Computed values

r2SCAN+U run on ZnCoTe2O6 (space group P2_1) finished: calculated band-gap energy = 3.16 eV